Crystal	Space group	Case	Theory	Remark	Ionization potential [eV]
SrSc₄Si₅O₁₇ (100)	#11	-	r2SCAN	-	6.81
orthorhombic Y₂W₃O₁₂ (100)	#60	-	r2SCAN	-	8.17
Sc₂O₃ (011̄2)	#167	-	r2SCAN	-	5.59
TaSb₇F₄₀ (11̄1)	#2	-	r2SCAN+rVV10	-	10.84
KNd₂CuS₄ (130)	#63	-	r2SCAN+rVV10	4f levels left out	4.38
2H-CuAlO₂ (101̄0)	#194	-	r2SCAN+rVV10	-	4.84
Ruddlesden-Popper Sr₂TiO₄ (001)	#139	-	r2SCAN	-	4.18
sulvanite Cu₃NbS₄ (100)	-	-	r2SCAN	-	4.81
La₃AlS₆ (110)	#36	-	r2SCAN	-	5.14
LiBa₁₆Cu₃₁O₃₂ (101̄)	#12	-	r2SCAN	-	3.30
CdAlON (010)	#29	-	r2SCAN	-	5.15
SrCaSn	Pnma	(100) surface	r2SCAN	-	2.38
BaNiTeO₆ (112̄2)	#149	NSP calculation	r2SCAN+U	-	5.47
Ba2Bi2O5	P21/c	(100) surface	r2SCAN+rVV10	-	5.00
Ga₂AlP₃ (100)	#119	-	r2SCAN	-	5.70
Cd₃Te₂Se (001)	#119	-	r2SCAN+rVV10	-	5.48
Ba₂In₅P₅ (102)	#62	-	r2SCAN+rVV10	-	3.61
cubic spinel CdCr₂O₄ (100)	-	-	r2SCAN+U	-	4.25
Cu2CdSnTe2Se2	C2	(100) surface	r2SCAN+rVV10	-	4.93
Zn₂Ta₂O₇ (001)	#12	-	r2SCAN	-	6.91
YRhO₃ (121)	#62	-	r2SCAN	-	5.10
Ge₄Te₃S (110)	#31	-	r2SCAN	-	4.79
orthorhombic AgInS₂ (010)	-	-	r2SCAN+rVV10	-	6.03
Cd₂TeS (112̄0)	#156	-	r2SCAN+rVV10	-	5.53